DFT results

Re dissolved in TiSi₂ [Fddd, No. 70] (chemical-potential range limited by precipitation of the pure elements or by vacancies forming spontaneously, without other compounds as competing phases) was studied in r2SCAN (remark: not checked against measurements), where its equilibrium activation energy of diffusion as an interstitial, from its most stable site (Ti-rich) equals 3.33 eV and its equilibrium activation energy of diffusion as an interstitial, from its most stable site (Si-rich) equals 4.91 eV.
Pt dissolved in V₂N [P3̄1m, No. 162] (chemical-potential range limited by precipitation of the pure elements or by vacancies forming spontaneously, without other compounds as competing phases) was studied in r2SCAN (remark: not checked against measurements), where its equilibrium activation energy of diffusion as an interstitial, from its most stable site (V-rich) equals 4.26 eV and its equilibrium activation energy of diffusion as an interstitial, from its most stable site (N-rich) equals 5.82 eV.
Within optB86b-vdW on r2SCAN geometries, Ti dissolved in ZrSi₂ [Cmcm, No. 63] (chemical-potential range limited by precipitation of the pure elements or by vacancies forming spontaneously, without other compounds as competing phases) (remark: not checked against measurements) is found to have an equilibrium activation energy of diffusion as an interstitial, from its most stable site (Zr-rich) of 3.91 eV and an equilibrium activation energy of diffusion as an interstitial, from its most stable site (Si-rich) of 4.99 eV.
Re dissolved in WSi₂ [I4/mmm, No. 139] (chemical-potential range limited by precipitation of the pure elements or by vacancies forming spontaneously, without other compounds as competing phases) was studied in PBEsol on r2SCAN geometries (remark: not checked against measurements; may not be converged with the cell's size; this route is in doubt), where its equilibrium activation energy of diffusion as an interstitial, from its most stable site (W-rich) equals 9.45 eV and its equilibrium activation energy of diffusion as an interstitial, from its most stable site (Si-rich) equals 10.78 eV.
Within optB86b-vdW on r2SCAN geometries, Ir dissolved in Ti [P6₃/mmc, No. 194] (remark: the same calculation in r2SCAN missed its lab check) is found to have an equilibrium activation energy of diffusion as an interstitial, from its most stable site of 1.83 eV.
Within r2SCAN, Ni dissolved in Pd₂Si [P6̄2m, No. 189] (chemical-potential range limited by precipitation of the pure elements or by vacancies forming spontaneously, without other compounds as competing phases) (remark: not checked against measurements; this route is in doubt) is found to have an equilibrium activation energy of diffusion as an interstitial, from its most stable site (Pd-rich) of 2.27 eV and an equilibrium activation energy of diffusion as an interstitial, from its most stable site (Si-rich) of 2.90 eV.
Mo dissolved in HfB₂ [P6/mmm, No. 191] (chemical-potential range limited by precipitation of the pure elements or by vacancies forming spontaneously, without other compounds as competing phases) was studied in optB86b-vdW on r2SCAN geometries (remark: not checked against measurements; may not be converged with the cell's size; this route is in doubt), where its equilibrium activation energy of diffusion as an interstitial, from its most stable site (Hf-rich) equals 12.38 eV and its equilibrium activation energy of diffusion as an interstitial, from its most stable site (B-rich) equals 15.50 eV.
Dissolved Ni in Nb4N3 [I4/mmm] (rich limits set by the pure elements or spontaneous vacancies, ignoring other compounds) was studied in PBEsol on r2SCAN geometries (remark: not checked against measurements; this route is in doubt), where its equilibrium activation energy of diffusion as an interstitial, from its most stable site (Nb-rich) equals 3.70 eV and its equilibrium activation energy of diffusion as an interstitial, from its most stable site (N-rich) equals 5.02 eV.